Simulation summary

gas-phase DEA channel GeH3(NH2) + e⁻ → GeH3 + NH2⁻; CCSD(T)//ωB97X-D3(BJ) (remark: not checked against measurements); thermochemical threshold energy at 0 K 2.84 eV
the gas-phase dissociative ionization e⁻ + CClBrI2 → CClBrI⁺ + I + 2 e⁻; PBE0-D3(BJ)//ωB97X-D3(BJ); thermochemical threshold energy at 0 K 9.29 eV